Calculated properties

hybrid DFT (HSE06) gives beryllium diffusing interstitially in β-Si$_3$N$_4$ (doubly positive) (remark: this method missed its lab check) a migration energy E$_m$ parallel to [0 0 1] of 0.42 eV.
RPA+ on HSE06's orbitals gives Sb migration by the interstitial mechanism in ZrO2 (monoclinic, charge +5) (remark: r2SCAN's barrier changed by -0.31 eV from the smaller supercell to the larger, so it may not be converged in the cell's size; r2SCAN's value in the smaller cell, where this and the later corrections are taken, differs from the larger cell's by 0.32 eV; In earlier runs, with structures that HSE06 relaxed itself, its barrier was 2.37 eV, so r2SCAN's may not suit this or the later methods; this method missed its lab check) a migration energy E$_m$ parallel to [1 0 1] of 2.42 eV.
hybrid DFT (HSE06) predicts that diffusion of the N$_{P}$-V$_{P}$ complex in zinc-blende InP (singly negative) has a three-dimensional migration energy of 2.02 eV and a peak energy of the highest guest-atom jump of 2.02 eV.
HSE06 on a learned potential's paths gives oxygen diffusing interstitially in SrLu$_2$O$_4$ (Cmcm, No. 63) (ion charge: -2, path: the easiest) a diffusion barrier of 0.32 eV.